First-principles data

| crystal | space group | case | theory | remark | result |
|---|---|---|---|---|---|
| NH2 on amorphous Si3N4 bearing F and NH at 4.3 and 4.3 per nm², respectively | - | 0.86 intact molecules per nm² | rev-vdW-DF2//r2SCAN+rVV10 | not checked against measurements; one small patch, and a learned potential made the glass; the surface is metastable, as it has a lower form; a bond of the surface opens | adsorption energy (negative if bound) -1.84 eV |
| amorphous In-Ga-O with In:Ga = 1:5 | - | O atom (bonded to 3 Ga at 1.88 to 1.90 Å) (the lower in coupling of 2 such), defect-free, melt-quenched sample 7 | r2SCAN with semicore states | such values missed their lab check; a learned potential made the glass | quadrupole coupling C_Q of ¹⁷O 5.08 MHz |
| Co(iPr-dad)2 adsorbed on Si-terminated CoSi2(111) precovered with 16.1 Si per nm² | - | 1.49 nm² cell, iPr-dad: 1,4-diisopropyl-1,4-diazabutadiene | rev-vdW-DF2 | - | net Bader charge on the adsorbate -0.17 e; work function change on adsorption -1.46 eV; highest harmonic wavenumber of the adsorbate 3106 cm-1 |
| β-gallium oxide | C2/m, monoclinic | substitutional Cl on the O site complexed with substitutional Ca on the Ga site, charge +2, spin 1, on the Ga site with 4 O at a mean 1.84 Å and the O site with 3 Ga at a mean 1.91 Å, about C1 symmetry | PBEsol on HSE06 geometries | - | net spin on all the Ca atoms 0.01 electrons; net spin on all the Cl atoms 0.01 electrons; net spin on all the Ga atoms -0.03 electrons; net spin on all the O atoms 2.00 electrons |
| magnesium oxide | - | substitutional Mn on the Mg site, spin-3/2 center with net charge +2 and approximately cubic (Oh) symmetry | PBEsol on HSE06 geometries | - | net spin on all the Mg atoms 0.03 electrons; net spin on all the Mn atoms 2.74 electrons; net spin on all the O atoms 0.23 electrons |
| aluminum nitride | - | native N interstitial, μ_tot(q = 0) = 1 μB, μ_tot(q = -1) = 0 μB | HISS | such barriers missed their lab check, and real ones can be far lower | classical capture barrier from the configuration-coordinate curves (hole capture at charge -1) 1.53 eV; Marcus capture barrier (hole capture at charge -1) 0.60 eV |
| monoclinic hafnium oxide | - | substitutional S on the O site complexed with substitutional Mg on the Hf site, charge -1, spin 1/2, on the O site with 3 Hf at a mean 2.08 Å, about C1 symmetry, nucleus: O with 4 Hf at 2.14 to 2.23 Å, 2.9 Å from the atom with the most spin | DD-PBE0 on HSE06 geometries | this charge is never the stable one | isotropic ¹⁷O hyperfine coupling a -9.72 MHz; axial ¹⁷O hyperfine coupling b (A∥ = a + 2b) -4.78 MHz; quadrupole coupling eQVzz/h of ¹⁷O -0.60 MHz; net spin on the atom (in its Voronoi cell) 0.032 electrons |
| clean Ru(0001) | - | ordered monolayer of the thiol C6H5F9S (R-SH → RS* + ½ H2, R = 1H,1H,2H,2H-perfluorohexyl), 2.65 molecules/nm², 1 per cell | rev-vdW-DF2 | - | number of gauche bonds in the tails 0 per cell; mean number of bonds to the surface 3 per molecule; mean bond length from the molecule's S to the surface's Ru 2.32 Å |
| amorphous Ga-Zn-O with Ga:Zn = 1:1 | - | Zn atom (bonded to 4 O at 1.93 to 2.09 Å), defect-free, melt-quenched sample 7 | LAK on r2SCAN geometries | such values missed their lab check; a learned potential made the glass | quadrupole coupling C_Q of ⁶⁷Zn -15.5 MHz |
| silicon | - | Ni in an interstitial position complexed with a substitutional Se dopant, minimum-energy configuration at every charge state | DFT (r2SCAN) | - | transition level above valence band (+1/0) 0.42 eV; pressure coefficient of the transition level's height above the valence band (+1/0) -21 meV/GPa; pressure coefficient of the transition level's depth below the conduction band (+1/0) 3 meV/GPa |
| Si3H8 adsorbed on Si-terminated IrSi(011) (axes b < a < c) precovered with 2.5 CH2CHCH2 per nm² | - | slab cell with a surface area of 1.57 nm² | RPBE//rev-vdW-DF2 | the same calculation in rev-vdW-DF2 missed its lab check on clean surfaces; it may split as it lands; an adsorbed state may be short-lived; it binds differently on the clean surface | change in adsorption energy from the clean surface (positive if weaker) -0.08 eV |
| reaction AlH(acac)* → Al(acac)* + H* on Al-terminated NiAl(100) | - | acac: acetylacetonate | r2SCAN+rVV10//rev-vdW-DF2 | the same calculation in rev-vdW-DF2 missed its lab check | activation barrier from the adsorbed reactant 0.69 eV |